Task: estimate the DFT-r2SCAN result for NiPdSi4 (P4/mmm) (remark: doubtful: the cell and its end members may not have kept one structure).
Answer: formation energy referenced to the Fm-3m phases of NiSi2 and PdSi2 15.19 meV/atom